{"formula": "Au4AgZn2Al", "sg": "R-3m, no. 166", "case": "neutral Au_{Ag} defect, 32-atom host supercell", "xc": "DFT (r2SCAN)", "mean outward shift of the defect site's first shell of neighbours [Å]": 0.009, "largest shift of a host atom [Å]": 0.040}
{"formula": "RuZnSn4", "sg": "I4/mcm", "case": "neutral Ru-on-Zn antisite, 24-atom cell", "xc": "DFT (r2SCAN)", "mean outward shift of the defect site's first shell of neighbours [Å]": -0.051, "largest shift of a host atom [Å]": 0.220}
{"formula": "Ag7Cu2", "sg": "C2/m, no. 12", "case": "neutral V_{Ag} defect (site 4 of 4), 27-atom host supercell", "xc": "DFT (r2SCAN)", "mean outward shift of the defect site's first shell of neighbours [Å]": -0.043, "largest shift of a host atom [Å]": 0.098}
{"formula": "CoCNO2H5Cl2", "sg": "C2/c, no. 15", "case": "neutral V_{O} defect, 48-atom host supercell", "xc": "r²SCAN+rVV10", "mean outward shift of the defect site's first shell of neighbours [Å]": -0.842, "largest shift of a host atom [Å]": 1.510}
{"formula": "HfVMo14", "sg": "Cmmm, no. 65", "case": "neutral Vac_{Mo} defect (site 6 of 6), 32-atom host supercell", "xc": "DFT (r2SCAN)", "mean outward shift of the defect site's first shell of neighbours [Å]": -0.017, "largest shift of a host atom [Å]": 0.182}
{"formula": "Pt3Ag5", "sg": "P4/mmm, no. 123", "case": "neutral V_{Ag} defect (site 1 of 3), 32-atom host supercell", "xc": "DFT (r2SCAN)", "mean outward shift of the defect site's first shell of neighbours [Å]": -0.022, "largest shift of a host atom [Å]": 0.037}
{"formula": "Ga5As3Te3", "sg": "Pmm2, no. 25", "case": "neutral V_{Ga} defect (next to 3 As and 1 Te), 66-atom host supercell", "xc": "DFT (r2SCAN)", "mean outward shift of the defect site's first shell of neighbours [Å]": -0.272, "largest shift of a host atom [Å]": 0.609}
{"formula": "CaMg3Al8", "sg": "P3m1", "case": "neutral Al vacancy (site 4 of 4), 36-atom cell", "xc": "DFT (r2SCAN)", "mean outward shift of the defect site's first shell of neighbours [Å]": -0.029, "largest shift of a host atom [Å]": 0.163}
{"formula": "TiMo5PtAl", "sg": "Pmm2, no. 25", "case": "neutral V_{Pt} defect, 32-atom host supercell", "xc": "DFT (r2SCAN)", "mean outward shift of the defect site's first shell of neighbours [Å]": -0.049, "largest shift of a host atom [Å]": 0.100}
{"formula": "ordered Mg0.5Cd0.5S", "sg": "P3m1, no. 156", "case": "neutral V_{S} defect (next to 3 Cd and 1 Mg), 32-atom host supercell", "xc": "DFT (r2SCAN)", "mean outward shift of the defect site's first shell of neighbours [Å]": -0.123, "largest shift of a host atom [Å]": 0.864}
{"formula": "TaRh2Ni", "sg": "I4/mmm, no. 139", "case": "neutral V_{Ni} defect, 32-atom host supercell", "xc": "DFT (r2SCAN)", "mean outward shift of the defect site's first shell of neighbours [Å]": -0.004, "largest shift of a host atom [Å]": 0.024}
{"formula": "Sc2GeSe", "sg": "R-3m", "case": "neutral Ge vacancy, 28-atom cell", "xc": "DFT (r2SCAN)", "mean outward shift of the defect site's first shell of neighbours [Å]": 0.070, "largest shift of a host atom [Å]": 0.073}